Calculated properties

[r2SCAN] Ca2Ge3O8 (space group C2/m, No. 12): rms displacement along one axis at 298 K (Ca) = 0.073 Å, rms displacement along one axis at 298 K (Ge) = 0.061 Å, rms displacement along one axis at 298 K (O) = 0.074 Å